Computed values

r2SCAN-D4//ωB97X-D3(BJ) run on gas-phase reaction Si(CH3)3(OCH3) + SiH3NHSiH3 → Si(CH3)3(N(SiH3)2) + CH3OH, second reactant: a molecular model of an imide bridge; surface modeled: silicon nitride (remark: not checked against measurements) finished: enthalpy of the singlet transition state relative to the separated reactants at 298 K = 149.1 kJ/mol
RPBE//PBE0-D3(BJ) run on gas-phase reaction NHCHCHNH → NHCHCN + H2 (remark: the same calculation in ωB97M-V missed its lab check on main-group barriers) finished: enthalpy of activation at 298 K for a single step = 362.8 kJ/mol
r2SCAN-D4//PBE0-D3(BJ) run on gas-phase reaction Zn(nPr)Cl → ZnHCl + propene (remark: not checked against measurements) finished: ΔH‡ (298 K), one step = 191.3 kJ/mol
PBE0-D3(BJ)//ωB97X-D3(BJ) run on the gas-phase protolysis MoH2Cp2 + HI → MoH2CpI + CpH (remark: the same calculation in ωB97M-V missed its lab check on activation energies; the saddle lies below the separated products) finished: enthalpy of the singlet transition state relative to the separated reactants at 298 K = 72.6 kJ/mol
ωB97M(2)//PBE0-D3(BJ) run on gas-phase reaction Sc(Me-amd)3 → Sc(Me-amd)2(CH3) + CH3NCNCH3, Me-amd: N,N'-dimethylacetamidinate (remark: the same calculation in ωB97M-V missed its lab check on main-group barriers; the saddle lies below the separated products; a bond opens before this saddle, over an unknown barrier) finished: enthalpy of activation at 298 K for a single step = 250.8 kJ/mol
CCSD(T)//PBE0-D3(BJ) run on gas-phase reaction SiMe3(NMe2) + NH3 → SiMe3(NH2) + HNMe2 (remark: not checked against measurements; the barrier from the reactants' complex may be much higher) finished: ΔH‡ (298 K), one step, relative to separated reactants = 133.3 kJ/mol
ωB97M-V//ωB97X-D3(BJ) run on the gas-phase oxygen transfer Ru(C2H5)Cp(CO) + N2O → RuO(C2H5)Cp(CO) + N2 (remark: this method missed its lab check on activation energies) finished: enthalpy of the singlet transition state relative to the separated reactants at 298 K = 127.4 kJ/mol
PBE0-D3(BJ) run on gas-phase reaction Cu(dmap) + H2O → Cu(OH) + Hdmap, dmap: 1-dimethylamino-2-propoxo (remark: not checked against measurements; the saddle lies below the separated products; the reactants first form a complex; the barrier from the reactants' complex may be much higher) finished: ΔH‡ (298 K), one step, relative to separated reactants = -73.9 kJ/mol, activation entropy ΔS‡ at 298 K and 1 bar, elementary step, referenced to the isolated reactants = -165 J/(mol K)
ωB97M-V//PBE0-D3(BJ) in PySCF run on gas-phase reaction SiCl3(NHMe) → SiHCl3 + HN=CH2 (remark: not checked against measurements) finished: ΔH‡ (298 K), one step = 334.3 kJ/mol
PBE0-D3(BJ) run on gas-phase reaction ZnMe(NHiPr) → ZnHMe + HN=CMe2 (remark: not checked against measurements) finished: ΔH‡ (298 K), one step = 154.9 kJ/mol, molar entropy of activation for one step at 298 K and 1 bar = -16 J/(mol K)
RPBE//PBE0-D3(BJ) run on gas-phase reaction Zn(C2H5)(hfac) → ZnH(hfac) + C2H4, hfac: hexafluoroacetylacetonate (remark: the same calculation in ωB97M-V missed its lab check on main-group barriers) finished: enthalpy of activation at 298 K for a single step = 194.4 kJ/mol
ωB97M-V//ωB97X-D3(BJ) run on vapor-phase SiF2 insertion into a bond of TiI4 producing Ti(SiF2I)I3 (remark: this method missed its lab check on activation energies) finished: enthalpy of the singlet transition state relative to the separated reactants at 298 K = -5.0 kJ/mol
PW6B95-D3(BJ)//ωB97X-D3(BJ) run on vapor-phase conversion of Ni(CO)3 into NiH(CH3)(CO)3 via CH4 oxidative addition (remark: the same calculation in ωB97M-V missed its lab check on activation energies; a far lower saddle may exist) finished: enthalpy of the singlet transition state relative to the separated reactants at 298 K = 226.7 kJ/mol
ωB97M-V//PBE0-D3(BJ) run on the gas-phase reaction Mo(NMe2)5 → MoH(NMe2)4 + MeN=CH2 (remark: not checked against measurements) finished: ΔH‡ (298 K), one step = 117.7 kJ/mol, ΔG‡ (298 K, 1 bar), one step = 118 kJ/mol, ΔG‡ (500 K, 1 bar), one step = 118 kJ/mol, ΔG‡ (700 K, 1 bar), one step = 117 kJ/mol
ωB97M-V//PBE0-D3(BJ) run on gas-phase reaction Zr(NMe2)4 + NH3 → Zr(NH2)(NMe2)3 + HNMe2 (remark: not checked against measurements; the barrier from the reactants' complex may be much higher) finished: ΔH‡ (298 K), one step, relative to separated reactants = 9.2 kJ/mol, Gibbs free energy of activation at 298 K and 1 bar (one step, relative to separated reactants) = 60 kJ/mol, Gibbs free energy of activation at 500 K and 1 bar (one step, relative to separated reactants) = 92 kJ/mol, Gibbs free energy of activation at 700 K and 1 bar (one step, relative to separated reactants) = 124 kJ/mol
ωB97M(2)//PBE0-D3(BJ) run on the gas-phase reaction Cu(NEt2) → Cu(NHEt) + C2H4 (remark: not checked against measurements; the program warned about an electronic state) finished: ΔH‡ (298 K), one step = 233.3 kJ/mol
r2SCAN-D4//PBE0-D3(BJ) run on gas-phase reaction SiCl3(NEt2) → SiCl3(NHEt) + C2H4 (remark: not checked against measurements) finished: ΔH‡ (298 K), one step = 279.6 kJ/mol
PW6B95-D3(BJ)//ωB97X-D3(BJ) run on vapor-phase SiH4 addition to MoO2F2 producing Mo(SiH3O)(OH)F2 (remark: not checked against measurements) finished: enthalpy of the singlet transition state relative to the separated reactants at 298 K = 153.6 kJ/mol
CCSD(T)//ωB97X-D3(BJ) run on bimolecular gas-phase abstraction step H + Al(CH3)2Cl → Al(CH2)(CH3)Cl + H2 (remark: the same calculation in ωB97M-V missed its lab check on activation energies) finished: enthalpic barrier at 298 K from infinitely separated reactants along the doublet reaction path = 31.5 kJ/mol
r2SCAN-D4//PBE0-D3(BJ) run on the gas-phase reaction MoO2HCl → MoO2 + HCl (remark: not checked against measurements; the saddle lies below the separated products; the products need a change of spin) finished: ΔH‡ (298 K), one step = 263.8 kJ/mol
PBE0-D3(BJ) run on gas-phase reaction Ga(NMe2)3 + HF → GaF(NMe2)2 + HNMe2 (remark: not checked against measurements; the reactants first form a complex; the barrier from the reactants' complex may be much higher) finished: ΔH‡ (298 K), one step, relative to separated reactants = -47.6 kJ/mol, activation entropy ΔS‡ at 298 K and 1 bar, elementary step, referenced to the isolated reactants = -138 J/(mol K)
ωB97M-V//ωB97X-D3(BJ) (ωB97X-V for some structures) run on gas-phase reaction MoOF4 + SiH(OSiH3)3 → MoH(O)F3 + SiF(OSiH3)3, second reactant: a molecular model of a hydride; surface modeled: silica (remark: not checked against measurements; part of the path wasn't followed, so the barrier may be higher) finished: enthalpy of the singlet transition state relative to the separated reactants at 298 K = 57.7 kJ/mol
ωB97M(2)//PBE0-D3(BJ) run on gas-phase reaction GeMe3(NEt2) → GeHMe3 + EtN=CHMe (remark: not checked against measurements) finished: ΔH‡ (298 K), one step = 315.7 kJ/mol
r2SCAN+rVV10//PBE0-D3(BJ) run on the gas-phase reaction Si2H6 → SiH3SiH + H2 (remark: the same calculation in ωB97M-V missed its lab check on main-group barriers; the saddle lies below the separated products) finished: enthalpy of activation at 298 K for a single step = 197.7 kJ/mol
PBE0-D3(BJ)//ωB97X-D3(BJ) run on gas-phase oxidative addition RhCp + H2O → RhHCp(OH) (remark: the same calculation in ωB97M-V missed its lab check on activation energies) finished: enthalpic barrier at 298 K from infinitely separated reactants along the triplet reaction path = 37.9 kJ/mol
ωB97M-V//PBE0-D3(BJ) run on gas-phase reaction BiH2(NMe2) → BiH + HNMe2 (remark: not checked against measurements; the products need a change of spin) finished: ΔH‡ (298 K), one step = 139.4 kJ/mol, ΔG‡ (298 K, 1 bar), one step = 140 kJ/mol, ΔG‡ (500 K, 1 bar), one step = 141 kJ/mol, ΔG‡ (700 K, 1 bar), one step = 142 kJ/mol
rev-vdW-DF2//PBE0-D3(BJ) run on gas-phase reaction Nb(N(CH3)2)5 → Nb(CH3NCH2)(N(CH3)2)3 + HN(CH3)2 (remark: the same calculation in ωB97M-V missed its lab check on main-group barriers) finished: enthalpy of activation at 298 K for a single step = 111.9 kJ/mol
CCSD(T)//PBE0-D3(BJ) run on gas-phase reaction AsH2(NMe2) → AsH + HNMe2 (remark: not checked against measurements; the products need a change of spin) finished: ΔH‡ (298 K), one step = 171.6 kJ/mol
ωB97M(2)//PBE0-D3(BJ) run on gas-phase reaction LiEt → LiH + C2H4 (remark: not checked against measurements; the saddle lies below the separated products) finished: ΔH‡ (298 K), one step = 78.9 kJ/mol
ωB97M(2)//PBE0-D3(BJ) run on gas-phase reaction In(NMe2)3 → InH(NMe2)2 + MeN=CH2 (remark: not checked against measurements) finished: ΔH‡ (298 K), one step = 163.0 kJ/mol
PBE0-D3(BJ) run on gas-phase reaction MoCpH(CO)3 + NH3 → MoH(NH2)(CO)3 + CpH (remark: not checked against measurements; the saddle lies below the separated products; the barrier from the reactants' complex may be much higher) finished: ΔH‡ (298 K), one step, relative to separated reactants = 187.6 kJ/mol, activation entropy ΔS‡ at 298 K and 1 bar, elementary step, referenced to the isolated reactants = -157 J/(mol K)
r2SCAN-D4//ωB97X-D3(BJ) run on gas-phase ligand exchange between SiHCl3 and Al(CH3)3 to form SiHCl2CH3 and Al(CH3)2Cl (remark: not checked against measurements) finished: enthalpy of the singlet transition state relative to the separated reactants at 298 K = 53.4 kJ/mol